## a-InGaZnO4 at a low density of 5.53 g/cm³, O atom (bonded to 2 In and 1 Ga; 3.61 Å from the defect) at interstitial H (charge -1; as a hydroxyl; nearest metals Ga at 2.2 Å, Zn at 2.4 Å, In at 2.7 Å, Ga at 2.8 Å and Zn at 2.9 Å)
HSE06 on r2SCAN geometries results
remark: such values missed their lab check; a learned potential made the glass; metals trap two of the electrons, and in HSE06 such forms are almost never as stable as charge +1; includes a lasting rearrangement of the glass
electric quadrupole coupling constant C_Q of the O-17 nucleus: 6.27 MHz

## amorphous SiO2 with 4.1 OH per nm², reaction OH* + HCOOH → O2CH* + H2O, 1.45 nm² cell
HSE06-D3(BJ)//r2SCAN+rVV10 results
remark: r2SCAN+rVV10 missed its lab check on barriers; a higher saddle may lie on the way; an unconfirmed saddle; one patch of a glass that a learned potential made; other bonds change too; the slab has a lower form
energy barrier with respect to the adsorbed state: 0.99 eV
transition-state energy referenced to the reactants at infinite separation: 0.09 eV